Task: estimate the LAK on r2SCAN geometries result for Si3Ge (P-4m2) with N on 3.12% of the Ge sites (3.8×10²⁰ cm⁻³) (ordered alloy, periodic array of neutral dopants, at the undoped r2SCAN lattice, site symmetry m, no spin-orbit coupling) (remark: not checked against measurements; another form is close in energy, and other methods may prefer it; one dopant per cell can't show mixed charge states).
Answer: number of free carriers per dopant in the host's bands 0.00